DFT results

Within r2SCAN, K3GdNb2O8 (P-3m1) is found to have a Nb NQCC (absolute value) of 47.6 MHz and a Nb NQR frequency ν<sub>NQR</sub> (highest line) of 7.94 MHz.

tetragonal Rh<sub>5</sub>Ru<sub>4</sub>V<sub>4</sub> (I4/m) was studied in r2SCAN, where its Ru NQCC (absolute value) equals 23.0 MHz and its Ru NQR frequency ν<sub>NQR</sub> (highest line) equals 6.14 MHz.